Computed values

At the DFT-PBEsol level, CoNiAl₂ in No. 123 (biaxial ε_∥ = +1%, (001) plane) (remark: doubtful: a missing or small moment may come from starting with too little spin, or none) shows a density of electronic states g(E) within roughly 0.2 eV on either side of the Fermi level of 0.642 states/eV per atom, a mean Fermi velocity ⟨v_F⟩ of 3.536 10⁵ m/s, an E_strained − E_unstrained of 1.483 meV/atom and a half-trace of the in-plane stress tensor (compression negative) of 1.732 GPa.